Simulation summary

crystal  symmetry  functional  remark  formation enthalpy [eV atom⁻¹]
potassium lanthanum tin oxide KLaSn₂O₆  P4/mmm, #123  BLYP  doubtful: it includes the strain energy of another functional's geometry  -1.98